With transition-state theory on HSE06-D3(BJ)//r2SCAN+rVV10, we obtain for the reaction O-H* + Si(nPr)Cl3 → O-Si(nPr)Cl2* + HCl (Si(nPr)Cl3 = trichloro(propyl)silane) on amorphous Al2O3 with 7.2 OH per nm² (1.11 nm² cell, gas at 10 Pa) (remark: r2SCAN+rVV10 missed its lab check on sticking probabilities; a lower path may exist; an adduct forms first, over the path's highest saddle; one patch of a glass that a learned potential made; other bonds change too; the slab has a lower form) a decadic logarithm of the reaction probability per incident molecule at 250 °C of -0.9.
Calculations on the reaction Ru(EtCp)(NC4H4) → Ru(EtCp)* + NC4H4* (Ru(EtCp)(NC4H4) = (ethylcyclopentadienyl)(pyrrolyl)ruthenium) on bare TaN(100), cubic phase, distorted (1.54 nm² supercell) with r2SCAN+rVV10 (remark: this method missed its lab check on barriers; a higher saddle may lie on the way; a structure isn't fully relaxed; the ideal slab's distortion is peculiar to this cell) yield an ETS relative to the separated reactants of -2.98 eV.
With r2SCAN+rVV10, we obtain for the reaction [C6H5N]H* + Y(MeCp)3 → [C6H5N]Y(MeCp)2* + MeCpH (Y(MeCp)3 = tris(methylcyclopentadienyl)yttrium) at a full inhibitor layer of aniline (bound by aniline → C6H6N* + ½ H2; 2.7 per nm²) on bare W(110) (1.48 nm² cell) a Bader net atomic charge of the reacting N at the saddle point of -1.22 e, a Bader net atomic charge of the reacting H at the saddle point of 0.22 e, a Bader net atomic charge of the reacting Y at the saddle point of 1.94 e and a Bader net atomic charge of the reacting C at the saddle point of -0.21 e.
With rev-vdW-DF2//r2SCAN+rVV10, we obtain for the reaction MoCl5 → MoCl5* (between the inhibitors) at a full inhibitor layer of (dimethylamino)trimethylsilane (bound by SiMe3(NMe2) → SiC5H14N* + ½ H2; 1.9 per nm²) on clean (111) facet of Ir (1.59 nm² supercell) (remark: not checked against measurements; the inhibitors move aside, over an unknown barrier) a reaction energy from the separated reactants to the adsorbed products of -2.50 eV.
Calculations on 3-hexyne adsorbed on disordered RuO2 on Ru(0001) with an OH density of 3.8 nm⁻² (ruthenium native-oxide model) (1.57 nm² supercell) with r2SCAN+rVV10 (remark: one patch of a glass that a learned potential made) yield an adsorption-induced dipole moment per cell, positive if its positive end points away from the surface of 0.53 e Å, an adsorption-induced work function change of -0.60 eV, a ΔE_ZPE of adsorption of 0.04 eV and an adsorption entropy from harmonic vibrational frequencies at 250 °C and 1 bar of -206 J/(mol K).
Calculations on the reaction Mo(PhEt)2 → Mo(PhEt)* + PhEt (Mo(PhEt)2 = bis(ethylbenzene)molybdenum) on native oxide of tungsten, modeled as amorphous WO3 with 4.1 OH per nm² (1.46 nm² supercell) with HSE06-D3(BJ)//r2SCAN+rVV10 (remark: r2SCAN+rVV10 missed its lab check on barriers; a lower path may exist; an electron probably moves on adsorption; from a constrained structure, not a true saddle; its electronic state is in doubt; one patch of a glass that a learned potential made; the adsorbed molecule is an ion) yield an energy barrier with respect to the adsorbed state of 0.87 eV.
Calculations on the reaction MoOF3* + H2 → MoHF3(OH)* on TiN(111) covered by a full O layer sitting where the next N layer would be, one-third H-terminated, with the O-MoOF3* formed by O-H* + MoOF4 → O-MoOF3* + HF (0.93 nm² supercell) with optB88-vdW//r2SCAN+rVV10 (remark: not checked against measurements) yield an energy barrier with respect to the adsorbed state of 1.77 eV, an ETS relative to the separated reactants of 1.64 eV and an annealed-surface reaction energy, separated reactants to adsorbed products of 0.84 eV.
Calculations on bis(ethylbenzene)molybdenum adsorbed on a-SiO2 substrate with 4.1 Si-CH3 sites per square nanometre (1.45 nm² supercell) with transition-state theory on ωB97M-V//r2SCAN+rVV10 (remark: not checked against measurements; one patch of a glass that a learned potential made; the slab may have a lower form) yield an activation energy for molecular desorption from the Arrhenius equation at 250 °C of 0.73 eV, a 150 °C rate constant for desorption as the intact molecule, as log10(k/s⁻¹) of 9.2, a 250 °C rate constant for desorption as the intact molecule, as log10(k/s⁻¹) of 10.9, a 350 °C rate constant for desorption as the intact molecule, as log10(k/s⁻¹) of 12.0 and a 450 °C rate constant for desorption as the intact molecule, as log10(k/s⁻¹) of 12.8.
With RPBE//r2SCAN+rVV10, we obtain for the reaction Ru(tmm)(CO)3 → C7H5O3Ru* + H* (by C-H scission; Ru(tmm)(CO)3 = tricarbonyl(trimethylenemethane)ruthenium) on bare Cu(110) (1.08 nm² cell) (remark: not checked against measurements) a reaction energy from the separated reactants to the adsorbed products of 0.74 eV.
With transition-state theory on HSE06-D3(BJ)//r2SCAN+rVV10, we obtain for the reaction Si-H* + MoF6 → Si-F* + MoHF5 on Si0.5Ge0.5(100)(2×1) at 1 ML H coverage (one H on each dimer atom) (surface cell area 1.22 nm², p = 10 Pa) (remark: r2SCAN+rVV10 missed its lab check on sticking probabilities; an electron probably moves on adsorption; its electronic state is in doubt; one random arrangement of the alloy; the path was followed in a higher electronic state) a log10 of net reaction events per site per second at 150 °C, disregarding competing reactions of -4.6, a log10 of net reaction events per site per second at 250 °C, disregarding competing reactions of -3.7, a log10 of net reaction events per site per second at 350 °C, disregarding competing reactions of -3.0 and a log10 of net reaction events per site per second at 450 °C, disregarding competing reactions of -2.6.
Calculations on the reaction Hf(MeCp)2Me2 → Hf(MeCp)2Me* + Me* (Hf(MeCp)2Me2 = dimethylbis(methylcyclopentadienyl)hafnium) on bare Ru(0001) (1.57 nm² cell) with RPBE//r2SCAN+rVV10 (remark: not checked against measurements; other bonds change too) yield an annealed-surface reaction energy, separated reactants to adsorbed products of -0.40 eV.
With transition-state theory on r2SCAN+rVV10, we obtain for the reaction O-H* + HfCp(NMe2)3 → O-Hf(C5H5)(NMe2)2* + HNMe2 (HfCp(NMe2)3 = (cyclopentadienyl)tris(dimethylamido)hafnium) at a full inhibitor layer of trimethoxy(phenyl)silane (bound by SiPh(OMe)3 + H* → SiC8H11O2* + CH4O; 2.5 per nm²), less one molecule per cell, on amorphous HfO2 surface bearing 6.7 OH groups per nm² (surface cell area 1.19 nm², p = 10 Pa) (remark: not checked against measurements; a surface atom is drawn up, over an unknown barrier; an unconfirmed saddle; one patch of a glass that a learned potential made; the reference layer relaxed to a lower form; the top may be a constrained point on the way into the layer; with estimated vibrations) a log10 of net reaction events per site per second at 150 °C, disregarding competing reactions of -8.4, a log10 of net reaction events per site per second at 250 °C, disregarding competing reactions of -7.7 and a log10 of net reaction events per site per second at 350 °C, disregarding competing reactions of -7.2.
With r2SCAN+rVV10, we obtain for the reaction Ru(PhEt)(Et-chd·H)* + H2 → Ru(Et-chd·H)(H2)* + PhEt (with further changes of bonds, with the co-reactant's H-H bond parted) on hydroxylated monoclinic ZrO2(-111), with 4.5 bridging OH per nm², carrying the product of O-H* + Ru(PhEt)(Et-chd) → O-Ru(PhEt)(Et-chd·H)* (1.33 nm² cell) (remark: not checked against measurements; other bonds change too) a reaction energy from the separated reactants to the adsorbed products of -0.45 eV, a reaction energy to the fully separated products, referenced to the separated reactants of 0.29 eV and an energy cost of desorbing the volatile by-product of 0.73 eV.
With transition-state theory on r2SCAN+rVV10 (no better than guessing on published processes), we obtain for the initial uptake of Mo(CO)6 with no inhibitor on Co(0001) with 1 ML H in fcc hollow sites versus amorphous SiO2 with 4.1 OH per nm² (under 10 Pa of precursor) (remark: this method missed its lab check on sticking probabilities; first steps on ideal surfaces, not a film's selectivity; one patch of a glass that a learned potential made; the limits are for a further step that takes 1 s or no time; the slab has a lower form; this approach missed its lab check on selectivity) a lower bound on log10[r(H/Co)/r(SiO2)] at 150 °C of -6.0, a lower bound on log10[r(H/Co)/r(SiO2)] at 250 °C of -7.4, a lower bound on log10[r(H/Co)/r(SiO2)] at 350 °C of -8.3, an upper limit of log10 of the uptake rate on hydrogen-covered cobalt over that on SiO2 at 150 °C of -4.1, an upper limit of log10 of the uptake rate on hydrogen-covered cobalt over that on SiO2 at 250 °C of -3.4 and an upper limit of log10 of the uptake rate on hydrogen-covered cobalt over that on SiO2 at 350 °C of -2.8.
With r2SCAN+rVV10, we obtain for the reaction Cl* + RuO4 → RuO4Cl* (bound by one of its O in the place of that Cl) on Cl- and NH-capped β-Si3N4(0001) (6.0 and 6.0 sites/nm², respectively) (1.50 nm² supercell) (remark: not checked against measurements) a reaction energy from the separated reactants to the adsorbed products of 0.10 eV.
Calculations on MoO2Cl2 adsorbed on a full inhibitor layer of butanethiol (bound by BuSH → C4H9S* + ½ H2; 6.5 per nm²) on bare NiAl(110) (0.92 nm² cell, gas at 10 Pa) with transition-state theory on rev-vdW-DF2//r2SCAN+rVV10 (remark: not checked against measurements; with estimated vibrations) yield a log10 θeq of the intact molecule at 400 °C, neglecting reactions of -9.3.
With transition-state theory on rev-vdW-DF2//r2SCAN+rVV10, we obtain for MoCl5 adsorbed on bare tetragonal W2N(001), of the β-Mo2N type (1.46 nm² cell) (remark: not checked against measurements; its electronic state is in doubt; the slab has a lower form) an activation energy for molecular desorption from the Arrhenius equation at 250 °C of 7.04 eV, a 150 °C rate constant for desorption as the intact molecule, as log10(k/s⁻¹) of -64.3, a 250 °C rate constant for desorption as the intact molecule, as log10(k/s⁻¹) of -48.2, a 350 °C rate constant for desorption as the intact molecule, as log10(k/s⁻¹) of -37.3 and a 450 °C rate constant for desorption as the intact molecule, as log10(k/s⁻¹) of -29.5.
Calculations on the reaction MoCl5 → MoCl5* (between the inhibitors) at a full inhibitor layer of hexanethiol (bound by HexSH → C6H13S* + ½ H2; 5.9 per nm²), less one molecule per cell, on clean (110) facet of Mo (1.54 nm² supercell) with rev-vdW-DF2//r2SCAN+rVV10 (remark: not checked against measurements; the adsorbed precursor is ionized, so this holds only at about one per cell; the inhibitors move aside, over an unknown barrier; the reference layer relaxed to a lower form; the top may be a constrained point on the way into the layer) yield an energy barrier with respect to the adsorbed state of 0.74 eV.
Calculations on H2 adsorbed on amorphous MoO3 with 4.1 OH per nm² (a model of molybdenum's native oxide), carrying the product of O-H* + Ru(acac)2(CO)2 → O-Ru(acac)(CO)2* + Hacac (1.46 nm² cell) with optB88-vdW//r2SCAN+rVV10 (remark: not checked against measurements; one patch of a glass that a learned potential made; the precursor's own reaction is doubtful) yield an adsorption energy for molecular (undissociated) adsorption, negative if favourable of -0.06 eV.
Calculations on the initial uptake of (1-ethyl-1,4-cyclohexadiene)(ethylbenzene)ruthenium with no inhibitor on bare Ru(0001) versus amorphous SiO2 with 4.1 F per nm² (precursor at 10 Pa) with transition-state theory on rev-vdW-DF2//r2SCAN+rVV10 (no better than guessing on published processes) (remark: this method missed its lab check on sticking probabilities; first steps on ideal surfaces, not a film's selectivity; one patch of a glass that a learned potential made; the slab has a lower form; this approach missed its lab check on selectivity; uptake on Ru(0001) may be too high; uptake on fluorinated SiO2 is rough) yield a log10 uptake-rate ratio, Ru(0001) vs. F-terminated SiO2, at 150 °C of 34.0, a log10 uptake-rate ratio, Ru(0001) vs. F-terminated SiO2, at 250 °C of 27.2 and a log10 uptake-rate ratio, Ru(0001) vs. F-terminated SiO2, at 350 °C of 22.6.